With r²SCAN with semicore states, we obtain for an O atom (bonded to 1 In, 1 Ga and 2 Zn at 1.85 to 2.31 Å) in a-InGaZnO (In:Ga:Zn = 1:1:2) (non-defective cell, melt-quench realization 8) (remark: such values missed their lab check; a learned potential made the glass) a quadrupole coupling C_Q of ¹⁷O of -3.42 MHz.
With RPBE on r²SCAN+rVV10 geometries, we obtain for a zero-bias MIM junction of FE Hf$_{0.5}$Zr$_{0.5}$O$_{2}$(001) (Pca2_1) with W(110) on both sides (8 cation planes, ordered alloy film, bcc W strained in-plane to the film, monodomain with abrupt interfaces, P from cubic fluorite, top electrode's first atomic layer swapped entirely for Ru) (remark: not checked against measurements; an electrode reconstructed) a difference between the polarities in the two interfaces' mean electron barrier (polarized up minus down) of 0.05 eV and an energy difference between the polarities (polarized up minus down) of -0.38 J/m².
With r²SCAN+rVV10, we obtain for the reaction CH3* + H* → CH4(g) (recombinative desorption) at two top atoms that face each other across a trough (Ga-CH3 and As-H) on otherwise unpassivated GaAs(110) surface (in-plane supercell area 1.35 nm²) (remark: this method missed its lab check on barriers) an activation barrier of 1.11 eV and a reverse barrier (from the adsorbed products) of 1.86 eV.
Calculations on an H atom (neighbours Zn at 1.65 Å (which has 4 O), Zn at 1.68 Å (3 O); nearest O at 2.53 and 2.75 Å) at an O vacancy with one H 3.7 Å away (charge -1; as H on metal; the missing O was bonded to 4 Zn; the metals nearest to the vacant site are Zn at 1.3 Å, Zn at 1.7 Å, Zn at 1.7 Å, Zn at 2.8 Å and In at 3.3 Å) in amorphous In-Zn oxide (In:Zn = 1:3) with HSE06 on r²SCAN geometries (remark: such values missed their lab check, which had only other elements; a learned potential made the glass; it may ionize in a larger cell; metals trap two of the electrons, and in HSE06 such forms are almost never as stable as charge +1; includes a lasting rearrangement of the glass) yield a quadrupole coupling C_Q of ²H of 0.066 MHz and a field-gradient asymmetry η of 0.43.
With LAK on r²SCAN geometries, we obtain for a Ga atom (bonded to 5 O at 1.89 to 2.07 Å) in a-InGaZnO (In:Ga:Zn = 2:3:1) (non-defective cell, melt-quench realization 7) (remark: such values missed their lab check; a learned potential made the glass) a quadrupole coupling C_Q of ⁷¹Ga of -20.6 MHz.
Calculations on an O atom (bonded to 1 In and 2 Ga; 3.24 Å from the defect) at an O vacancy holding one H (charge -1; as H on metal; the missing O was bonded to 2 In and 1 Zn; nearest metals In at 1.8 Å, In at 1.9 Å, Zn at 2.2 Å, Ga at 3.3 Å and Zn at 3.5 Å) in amorphous InGaZnO4 (cooled at 3 K/ps) with LAK on r²SCAN geometries (remark: such values missed their lab check; a learned potential made the glass; it may ionize in a larger cell; metals trap two of the electrons, and in HSE06 such forms are almost never as stable as charge +1) yield a quadrupole coupling C_Q of ¹⁷O of 4.88 MHz.
With ωB97M-V/SMD//B3LYP-D4, we obtain for TS2 (Ga(OH)$_{2}$(H$_{2}$O)-AsH$_{2}$ + HF, Ga–As cleavage, GaAs cluster model, aq.) (1 further explicit water, etchant at 1 mol/L, a path on which the metal first binds the new group; at this point: 3 H transfers) a Ga-As Wiberg bond order (bond to the leaving group) of 0.80, an intrinsic atomic orbital charge on the central Ga of 1.18 e and an intrinsic atomic orbital charge on the leaving As of 0.10 e.
Calculations on an N atom (in C2H6N; bonded to 2 C, and to 2 Mo of the surface; one of 2 alike) of the adsorbed product of the step Ti(NMe2)3* → Ti(NMe2)2* + NMe2* (earlier: Ti(NMe2)4 dissociates at its bond to NMe2) on bare Mo(110) (coverage 0.89 per nm²) with PBEsol ΔSCF on r²SCAN+rVV10 geometries (remark: not checked against measurements; the product may have lower forms) yield a core-level N 1s binding-energy shift (relative to N bonded to 2 C and Ti in gaseous Ti(NMe2)4, after adding the adsorbate-free surface's work function) of 0.38 eV.
With HISS + one-dimensional multiphonon theory with HSE06 coupling, we obtain for Zn on In's site next to a vacancy of In in bixbyite In2O3 (Ia-3) (on the In site with 6 O neighbours at a mean 2.18 Å and the In site with 6 O neighbours at a mean 2.19 Å, net spin 3 μB at charge +1 and 2 μB at charge 0) (remark: the same atoms are lower as another defect; the spin is unsure; the host also self-traps holes; from an extrapolated curve; near or past the s-wave limit, so it only shows fast capture; such values missed their lab check badly, and real capture can be far faster) a direct multiphonon capture cross-section at 300 K (hole capture at charge 0) of 1.2e-14 cm².
Calculations on a defect pair of a Fe substitutional on Ga and a Ge substitutional on Ga in wurtzite GaN (P6$_{3}$mc) (charge +1, spin 5/2, about Cs symmetry, nucleus: Ge with 4 N at 1.88 Å, part of the defect, 3.2 Å from the atom with the most spin) with HSE06 hybrid DFT (remark: the isotropic part lacks core polarization) yield a principal ⁷³Ge hyperfine value (smallest in size) of -0.76 MHz, a principal ⁷³Ge hyperfine value (middle in size) of -0.89 MHz and a principal ⁷³Ge hyperfine value (largest in size) of -1.24 MHz.
With r²SCAN+rVV10, we obtain for OH/H$_{2}$O-terminated AlN(0001) (3:1, one ligand on every top Al) after HF adsorption at 2.0 nm⁻² (1.00 nm² slab cell) (remark: a rebuilt layer, which a real surface needn't reach; from a provisional projection; the polar slab has an unscreened field; the starting surface has a lower form) a mean F-Al ICOHP (added F bonded to 1 Al) of -7.37 eV and a mean F-Al bond order ICOBI (added F bonded to 1 Al) of 0.59.
Calculations on one N2 molecule in amorphous-phase Hf$_{2}$Si$_{2}$O$_{5}$N$_{2}$ (at one cell's bottleneck, in a ring of 3 Hf, 1 Si, 3 N and 1 O atoms, centred 2.15 Å from the nearest atom of the undisturbed glass, closest contact N to N 2.34 Å) with r²SCAN+rVV10 (remark: a learned potential made the glass; for the intact gas, which may also react with the glass; the gas is partly an ion, which semilocal DFT favours) yield a length of the hop over the barrier of 4.2 Å, a largest net move of an atom of the glass in the hop over the barrier of 0.3 Å, a barrier of that single hop from its shallower side (at coarser settings) of 1.51 eV and a barrier of that single hop from its deeper side (at coarser settings) of 1.79 eV.
Calculations on Si on Al's site next to Zr on Al's site in alpha-Al2O3 (R-3c) (in its lowest form at each charge) with HSE06 hybrid DFT (remark: not checked against measurements) yield a relaxation volume (charge 0) of 16.8 Å³, a slope of the formation energy with tensile biaxial strain in the (001) plane (charge 0) of -483 meV/% and a slope of the formation energy with tensile strain under uniaxial stress along [100] (charge 0) of -169 meV/%.
With DFT (PBEsol), we obtain for the band of the rock of CH2 bonded to two C (the higher in wavenumber of 2 such; one mode per cell) at the reacting site after the step Ru(chd)(CO)3 → Ru(chd)(CO)2* + CO (chd = 1,3-cyclohexadiene) on α-cristobalite SiO2(101) with 4.9 single silanols per nm² (1.6 nm² cell) (remark: such values missed their lab check in r2SCAN+rVV10; the product may have lower forms) a harmonic wavenumber of 997 cm-1.
Calculations on a defect pair of a substitutional N impurity and a substitutional Si impurity in diamond-cubic Ge (Fd$\bar{3}$m) (at the measured lattice, charge -1, Cs symmetry, local vibrational mode: the 2nd highest of 5) with r2SCAN meta-GGA yield a harmonic wavenumber of 506 cm-1, a harmonic wavenumber (64-site cell, one k-point) of 493 cm-1, a harmonic wavenumber (³⁰Si in place of ²⁸Si at the defect's Si) of 505 cm-1 and a harmonic wavenumber (¹⁵N in place of ¹⁴N at the defect's N) of 491 cm-1.
Calculations on β-Ga$_{2}$O$_{3}$ (space group C2/m) doped with 1.6×10²¹ cm⁻³ Se (4.17% substitution on the Ga sublattice) (neutral dopant in a periodic supercell, site coordinated by 4 O, undoped r2SCAN lattice parameters, C$_{s}$ site symmetry, without SOC) with r2SCAN meta-GGA (remark: not checked against measurements; another form is close in energy, and other methods may prefer it) yield a mean energy of the minority-spin Se p level in the conduction band (above the valence band edge) of 5.03 eV, a bottom of the minority-spin Se p level in the conduction band (above the valence band edge) of 4.57 eV, a top of the minority-spin Se p level in the conduction band (above the valence band edge) of 5.48 eV, a filling of the minority-spin Se p level in the conduction band of 0.0 % and a share on Se of the minority-spin Se p level in the conduction band of 39 %.